HSE06 gives VTi$_{3}$Zr$_{2}$C$_{6}$ [#123] a theoretical E$_{gap}$ of 0.00 eV.
r2SCAN+D3(BJ) predicts that B1 SrSe (-2.4% (001) biaxial strain) has a theoretical E$_{gap}$ of 2.53 eV. Experimentally, unstrained SrSe (NaCl structure, Fm-3m) has a band gap of 3.81 eV (2 K, indirect, X-Gamma).
HISS predicts that Ca$_{2}$NI [#194] (at 0.5 gigapascals) has a theoretical E$_{gap}$ of 3.92 eV.
r2SCANh gives ordered Sn$_{0.125}$Ge$_{0.125}$Si$_{0.75}$ [#111] (-1.2% (001) biaxial strain) a theoretical E$_{gap}$ of 0.61 eV.
DD-RSH-CAM predicts that TlCs$_{4}$I$_{4}$Cl [#79] has a theoretical E$_{gap}$ of 6.13 eV.
r2SCAN gives Sn3Ge11 [R3m] a theoretical E$_{gap}$ of 0.00 eV.
MGGAC gives Bi$_{2}$Ca$_{3}$ [#164] a theoretical E$_{gap}$ of 0.97 eV.
HSE06+D3(BJ) predicts that SnVS$_{2}$Se$_{2}$ [#164] (+2% biaxial strain parallel to (0001), zero out-of-plane strain) (remark: doubtful) has a theoretical E$_{gap}$ of 0.51 eV.
HSEsol gives Al$_{4}$Ag [#187] a theoretical E$_{gap}$ of 0.00 eV.
PBEsol gives PbBi2SnO6 [R3] a theoretical E$_{gap}$ of 2.09 eV.
HSEsol gives PbCoRuO$_{6}$ [#149] (at 2 gigapascals) (remark: doubtful) a theoretical E$_{gap}$ of 1.05 eV.
LDA gives Pt$_{4}$Fe [#87] a theoretical E$_{gap}$ of 0.00 eV.
TASK predicts that PbZr$_{2}$GeS$_{6}$Se$_{2}$ [#8] (+1% (100) biaxial strain) has a theoretical E$_{gap}$ of 1.12 eV.
PBEsol gives AgCuZnSiTe4 [I-4] (remark: doubtful: the gap is so narrow that the bands may be crossed or inverted) a theoretical E$_{gap}$ of 0.11 eV.
PBEsol predicts that Zn$_{3}$Pb$_{2}$Se$_{4}$Te [#160] (remark: doubtful: the gap is so narrow that the bands may be crossed or inverted) has a theoretical E$_{gap}$ of 0.12 eV.
HISS predicts that HgSnSeTe [#187] has a theoretical E$_{gap}$ of 0.00 eV.
PBEsol predicts that Ga$_{2}$PN [#26] (remark: doubtful: the gap is so narrow that the bands may be crossed or inverted) has a theoretical E$_{gap}$ of 0.13 eV.
HISS gives Ga$_{2}$CuAsS$_{2}$ [#119] (uniaxial strain ∥ [100]: +1%) a theoretical E$_{gap}$ of 1.64 eV.
PBEsol predicts that GaCo$_{2}$Y$_{3}$ [#123] (-0.75% (001) biaxial strain) has a theoretical E$_{gap}$ of 0.00 eV.
RS-DDH gives AlB$_{7}$N$_{8}$ [#156] (+1% biaxial strain parallel to (0001), zero out-of-plane strain) a theoretical E$_{gap}$ of 5.19 eV.
HSE03 predicts that YSc$_{2}$Ba [#123] has a theoretical E$_{gap}$ of 0.00 eV.
rev-vdW-DF2 predicts that stibnite Sb2S3 [Pnma] has a theoretical E$_{gap}$ of 1.26 eV. In the lab, Sb2S3 (Pnma) shows a band gap of 1.72 eV (orthorhombic, 298 K, direct).
GLLB-SC gives PbFCl-type SrFBr a theoretical E$_{gap}$ of 8.90 eV.
r2SCAN+SOC gives AlTaTiC [#164] a theoretical E$_{gap}$ of 0.00 eV.